Task: estimate the RPBE result for MoNbN2 [P4/mmm].
Answer: electronic DOS in a window of about ±0.2 eV centered on the Fermi energy 0.650 states/eV per atom and average electron speed at the Fermi level 5.321 10⁵ m/s